Computed values

- a-Al2O3 (7.2 OH/nm²), reaction O-[C4H12NSi]* + HfCl4 → O-HfCl3* + [C4H12NSi]Cl at a full inhibitor layer of bis(dimethylamino)dimethylsilane (bound by SiMe2(NMe2)2 + H* → SiC4H12N* + C2H7N; 1.8 per nm²), surface cell area 1.11 nm², p = 10 Pa: transition-state theory on optB88-vdW//r2SCAN+rVV10 (remark: not checked against measurements; an unconfirmed saddle; one patch of a glass that a learned potential made; the separated products may be too high; the slab has a lower form; with estimated vibrations) common logarithm of the net per-site reaction rate in s⁻¹ at 150 °C, competition from other reactions ignored -10.2, common logarithm of the net per-site reaction rate in s⁻¹ at 250 °C, competition from other reactions ignored -7.3, common logarithm of the net per-site reaction rate in s⁻¹ at 350 °C, competition from other reactions ignored -6.1
- 2×1 reconstruction of Si(100) with one NH2 and one H coadsorbed on each dimer and NH2 at the same end of every dimer in a row, reaction N-H* + MoCl5 → N-MoCl4* + HCl, surface cell area 1.18 nm², p = 10 Pa: transition-state theory on optB88-vdW//r2SCAN+rVV10 (remark: r2SCAN+rVV10 missed its lab check on sticking probabilities; a higher saddle may lie on the way; other bonds change too; the adsorbed by-product has given its proton to another atom; the saddle covers only part of the step; the saddle may be that of another motion) decadic logarithm of the reverse reaction rate constant, k in s⁻¹, at 250 °C 11.6